| Crystal | Symmetry | Case | Theory | Remark | E − E(P1 order, 67% unlike pairs) [meV per atom] |
|---|---|---|---|---|---|
| triclinic Zr3S2Te2Se2 | P1, no. 1 | ordered, space group P1, 53% unlike pairs | MACE-MPA-0 (machine-learned potential) | doubtful: it includes the strain energy of another functional's geometry | -0.086 |